According to PBEsol, Pb5Se4Te (P-6m2) has a calculated band gap of 0.7 eV.
At the PBEsol level, Pb4SnSe5 (R-3m) (uniaxial strain ∥ [1-100]: +1.2%) shows a calculated band gap of 0.0 eV.